Computed values

| Formula | Case | Functional | Remark | Result |
|---|---|---|---|---|
| H-adsorbed AlN(10-10) (θ = 19.4 H/nm², initially adsorbate-free surface) | 0.93 nm² cell | r2SCAN+rVV10 | a rebuilt layer, which a real surface needn't reach | mean net atomic charge (Bader) before modification, surface Al that gains 1 added H neighbors 2.43 e; ⟨q_Bader⟩ after modification, surface Al coordinated by 1 added H 2.45 e; avg. Al-N back bond length, surface before modification, intact bonds, surface Al with 1 added H 1.810 Å; average length of the unbroken Al–N back bonds after surface modification, for surface Al atoms with 1 added H attached 1.897 Å |
| anatase TiO2 (001), hydroxylated with 4.7 terminal OH per nm², at a HCl coverage of 6.2 per nm² | 1.28 nm² cell | r2SCAN+rVV10 | - | mean net atomic charge (Bader) before modification, surface O that gains 1 added H neighbors -1.13 e; ⟨q_Bader⟩ after modification, surface O coordinated by 1 added H -1.23 e; avg. O-Ti back bond length, surface before modification, intact bonds, surface O with 1 added H 1.809 Å; average length of the unbroken O–Ti back bonds after surface modification, for surface O atoms with 1 added H attached 2.009 Å |
| Pd(111) slab, initially bare, with H surface coverage of 5.1 atoms per square nanometre | 0.79 nm² cell | r2SCAN+rVV10 | its electronic state is in doubt; r2SCAN+rVV10's magnetism here may be an artefact | mean net atomic charge (Bader) before modification, surface Pd that gains 1 added H neighbors -0.04 e; ⟨q_Bader⟩ after modification, surface Pd coordinated by 1 added H 0.01 e; ⟨d(Pd–Pd)⟩ of the intact back bonds before modification for surface Pd bonded to 1 of the added H atoms 2.754 Å; ⟨d(Pd–Pd)⟩ of the intact back bonds after modification for surface Pd bonded to 1 of the added H atoms 2.759 Å |
| initially bare Si0.5Ge0.5(100), with buckled dimers (p(2×2)), after adsorbing 13.1 Br per nm² | 1.23 nm² cell | r2SCAN+rVV10 | a rebuilt layer, which a real surface needn't reach; one random arrangement of the alloy | mean net atomic charge (Bader) before modification, surface Ge that gains 1 added Br neighbors -0.03 e; ⟨q_Bader⟩ after modification, surface Ge coordinated by 1 added Br 0.38 e; ⟨d(Ge–Ge)⟩ of the intact back bonds before modification for surface Ge bonded to 1 of the added Br atoms 2.512 Å; ⟨d(Ge–Ge)⟩ of the intact back bonds after modification for surface Ge bonded to 1 of the added Br atoms 2.487 Å |
| initially bare NiAl(110), after adsorbing 17.3 S per nm² | 0.92 nm² cell | r2SCAN+rVV10 | a rebuilt layer, which a real surface needn't reach; r2SCAN+rVV10's magnetism here may be an artefact | average Bader charge before modification on lifted surface Al bonded to 4 added S 1.51 e; mean Bader charge after the modification, lifted surface Al bonded to 4 S of the added atoms 2.34 e; initial mean length of the Al–Ni back bonds that survive modification, for surface Al that ends up lifted and bonded to 4 added S 2.482 Å; mean interatomic distance r(Al–Ni) in the modified structure for intact back bonds of outward-displaced surface Al coordinated by 4 added S 2.529 Å |
| Si(110), with one H on each top Si atom, after replacing 9.6 H per nm² by Br | 1.25 nm² cell | r2SCAN+rVV10 | a rebuilt layer, which a real surface needn't reach | mean net atomic charge (Bader) before modification, surface Si that gains 1 added Br neighbors 0.50 e; ⟨q_Bader⟩ after modification, surface Si coordinated by 1 added Br 0.59 e; ⟨d(Si–Si)⟩ of the intact back bonds before modification for surface Si bonded to 1 of the added Br atoms 2.347 Å; ⟨d(Si–Si)⟩ of the intact back bonds after modification for surface Si bonded to 1 of the added Br atoms 2.345 Å |
| a rearranged form of bare monoclinic HfO2(001), after adsorbing 0.9 HBr per nm² | 1.05 nm² cell | r2SCAN+rVV10 | - | mean net atomic charge (Bader) before modification, surface O that gains 1 added H neighbors -1.29 e; ⟨q_Bader⟩ after modification, surface O coordinated by 1 added H -1.30 e; avg. O-Hf back bond length, surface before modification, intact bonds, surface O with 1 added H 1.980 Å; average length of the unbroken O–Hf back bonds after surface modification, for surface O atoms with 1 added H attached 2.169 Å |
| rearranged form of fluorinated β-Ga2O3(010), with terminal F and bridging F, after replacing 0.7 O per nm² by 2 F each | 1.37 nm² cell | r2SCAN+rVV10 | - | mean net atomic charge (Bader) before modification, surface Ga that gains 1 added F neighbors 2.06 e; ⟨q_Bader⟩ after modification, surface Ga coordinated by 1 added F 2.09 e; mean bond distance ⟨r⟩ before surface treatment for the surviving backbonds to F and O of a surface Ga atom to which the treatment attaches 1 new F 1.936 Å; ⟨d⟩ after modification (intact back bonds to F and O, surface Ga with 1 added F) 1.961 Å |